Calculated properties

The (001) surface of Ti2MnGa [P4/mmm] (ending in Ga over Ti) was studied in DFT (r2SCAN), where its work function equals 4.01 eV.

A random alloy of Ba3Nb1.5As0.5O8 [R-3m] was studied in hybrid DFT (HSE06), where its theoretical band gap with spin-orbit coupling equals 6.24 eV.

The (13-2) surface of Ag2Te3S [Cc] (ending in Ag4Te5 over TeS2) was studied in r²SCAN+rVV10, where its work function equals 4.85 eV.

The (101) surface of MoSi2-type Hf2Cu [I4/mmm] (ending in half a plane of Cu over Hf) was studied in DFT (r2SCAN), where its tensile surface stress averaged over directions equals 1.7 N/m.